Pb<sub>2</sub>SnCGe<sub>2</sub> (#156)
functional: PW91
N(E) within ~0.2 eV of E<sub>F</sub>: 0.232 states/eV per atom

Co<sub>4</sub>TaNb (#216)
functional: AM05
N(E) within ~0.2 eV of E<sub>F</sub>: 1.540 states/eV per atom

Ru<sub>2</sub>Ge<sub>3</sub> (#164)
functional: WC
N(E) within ~0.2 eV of E<sub>F</sub>: 0.535 states/eV per atom

Sn<sub>8</sub>AuSb (#21), -1.6% biaxial strain in the (001) plane
functional: DFT (PBE)
remark: doubtful: the k-mesh, or the interpolation on it, may be too coarse
N(E) within ~0.2 eV of E<sub>F</sub>: 0.533 states/eV per atom

W<sub>2</sub>NbS<sub>6</sub>, freestanding sheet
functional: DFT (PBE)
N(E) within ~0.2 eV of E<sub>F</sub>: 0.331 states/eV per atom

NbBiCa<sub>2</sub>O<sub>6</sub> (#123)
functional: DFT (PBEsol)
remark: doubtful
N(E) within ~0.2 eV of E<sub>F</sub>: 0.138 states/eV per atom

NbCrS<sub>4</sub> (#187), -2.4% biaxial strain in the (0001) plane
functional: r2SCAN+rVV10
remark: doubtful
N(E) within ~0.2 eV of E<sub>F</sub>: 0.396 states/eV per atom
strain energy: 17.07 meV per atom
average in-plane stress (σ<sub>xx</sub> + σ<sub>yy</sub>)/2 (tensile > 0): -6.606 GPa

Co<sub>3</sub>NiZr<sub>2</sub> (#166)
functional: DFT (PBE)
N(E) within ~0.2 eV of E<sub>F</sub>: 1.240 states/eV per atom
spin polarisation in the vicinity of the Fermi level: -26.62 %
largest single-site spin moment (m<sub>max</sub>): 0.444 μB

rock-salt indium(III) nitride
functional: DFT (PBEsol)
N(E) within ~0.2 eV of E<sub>F</sub>: 0.021 states/eV per atom
modulus of rigidity (Hill average): 104.8 GPa
Hill Young's modulus E<sub>H</sub>: 263.2 GPa
stiffness matrix element C11: 287.9 GPa
stiffness matrix element C12: 124.9 GPa
stiffness matrix element C44: 124.1 GPa

GaSnB2 (R-3m), at 7.5 GPa
functional: r2SCAN meta-GGA
N(E) within ~0.2 eV of E<sub>F</sub>: 0.346 states/eV per atom
Fermi-surface average of v<sub>F</sub>: 12.56 10⁵ m/s

bcc tungsten, -1.5% biaxial strain in the (001) plane
functional: r2SCAN meta-GGA
N(E) within ~0.2 eV of E<sub>F</sub>: 0.400 states/eV per atom
Fermi-surface average of v<sub>F</sub>: 8.910 10⁵ m/s
strain energy: 13.39 meV per atom
average in-plane stress (σ<sub>xx</sub> + σ<sub>yy</sub>)/2 (tensile > 0): -9.660 GPa

Hf<sub>2</sub>CN (#166), -3% biaxial strain in the (0001) plane, other dimensions held
functional: DFT (PBE)
N(E) within ~0.2 eV of E<sub>F</sub>: 0.212 states/eV per atom
Fermi-surface average of v<sub>F</sub>: 9.342 10⁵ m/s